DFT results

Task: estimate the r2SCAN on HSE06 geometries result for B_Mg-Ti_Mg in magnesium oxide (charge +2, spin 1/2, about C1 symmetry, nucleus: Ti with 6 O at 1.97 to 2.15 Å, part of the defect and with the most spin) (remark: transition-metal guests' couplings missed their lab check; the orbital term is left out, and may be large; in a test radical the isotropic part was over 25% off the all-electron value).
Answer: axial ⁴⁷Ti hyperfine coupling b (A∥ = a + 2b) 16.3 MHz

Q: What does HSE give for Ti on Hf's site next to interstitial H in HfSiO4 (I41/amd) (charge 0, spin 1/2, about C1 symmetry, nucleus: Ti with 8 O at 2.03 to 2.33 Å, part of the defect and with the most spin) (remark: transition-metal guests' couplings missed their lab check; the orbital term is left out, and may be large)?
A: The axial ⁴⁷Ti hyperfine coupling b (A∥ = a + 2b) is 18.7 MHz.

Task: estimate the HSE result for S_N-Ti_Al in aluminum nitride (charge 0, spin 1, about C3v symmetry, nucleus: Ti with 4 N at 2.04 to 2.42 Å and 1 S at 2.35 Å, part of the defect and with the most spin) (remark: transition-metal guests' couplings missed their lab check; the orbital term is left out, and may be large).
Answer: axial ⁴⁷Ti hyperfine coupling b (A∥ = a + 2b) -6.14 MHz